Simulation summary

Within r2SCAN+U, cubic perovskite KMnF3 (Pm-3m) (remark: in its own antiferromagnetic order) is found to have a net spin moment of 0.00 Bohr magnetons per atom. Mg2Si (Fm-3m) (on the r2SCAN structure) was studied in r2SCAN with independent particles and G0W0's gap, where absorption reaches 1 per μm (remark: by direct transitions alone, 1.90 eV above the indirect gap), where its calculated optical band gap energy equals 2.68 eV. In experiments on it, the band gap is 0.77 eV (cubic).